{"compound": "Sc₂S₃", "space_group": "#167", "method": "r2SCAN+rVV10", "mass density [g/cm3]": 2.94, "atomization energy per atom [eV per atom]": 5.71, "observed": "Sc2S3 (Fddd): density = 2.91 g/cm³, cohesive energy = 5.71 eV per atom (heats of formation)"}
{"compound": "PbSi6", "space_group": "R-3m", "method": "r²SCAN", "mass density [g/cm3]": 4.03, "energy relative to competing phases [meV/atom]": 32, "atomization energy per atom [eV per atom]": 4.37, "electronic DOS g(EF) [per eV per atom]": 0.09}